DFT results

optB88-vdW//rev-vdW-DF2 gives TaCp adsorbed on Si-terminated TaSi2(10-12) (remark: the same calculation in rev-vdW-DF2 missed its lab check) a formation energy E_f with respect to solid tantalum and gaseous CH4 and H2 of 3.64 eV. r²SCAN gives interstitial F in amorphous In-Ga-Zn oxide (In:Ga:Zn = 3:1:2) (at a site where it rests at charge -1 as a fluoride ion, with F bonded to Ga at 2.06 Å, In at 2.07 Å, Zn at 2.35 Å, Fermi level at the conduction band minimum, against ½F2) (remark: a learned potential made the glass; not checked against measurements; one site in one model) an energy required to form the defect in charge state -1 of -2.80 eV.